Simulation summary

Within DFT-r2SCAN, La3IrPt2Ga3 (space group P-62m) is found to have a λ_dip (reflectance) of 400 nm and a reflectance at the local minimum of the reflection spectrum of 41 %.
FrPaB2O6 (space group #31) was studied in DFT-r2SCAN, where its energy above the convex hull equals 0.0 meV/atom, its theoretical density equals 5.42 g/cm^3 and its DFT+SOC formation energy equals -2.998 eV atom⁻¹.
Cs2RbYF6 (space group #225) was studied in DFT-r2SCAN, where its splitting of the top two valence bands equals 0.00 eV.
ScRh3B4 (space group #176) was studied in DFT-r2SCAN, where its elastic stiffness constant C11 equals 368 GPa, its elastic stiffness constant C12 equals 142 GPa, its elastic stiffness constant C13 equals 186 GPa, its elastic stiffness constant C33 equals 408 GPa and its elastic stiffness constant C44 equals 123 GPa.
Within DFT-HSE06, Ca2RhSnO6 (space group P21/c) is found to have a calculated minimum direct energy gap of 1.77 eV.
Within r2SCAN + SOC, SrSiO3 (space group #19) is found to have a valence-band spin splitting of 3 meV and a spin-orbit-induced spin splitting in the conduction band of 0.00 meV.
pyrochlore Sn2Ta2O7 was studied in DFT-r2SCAN, where its Ta–O nearest-neighbor distance equals 1.99 Å and its Sn–O nearest-neighbor distance equals 2.30 Å.
Within r2SCAN+rVV10, OsOF4 (space group #14) is found to have a cohesive energy per atom with spin-orbit coupling (SOC) of 4.18 eV atom⁻¹.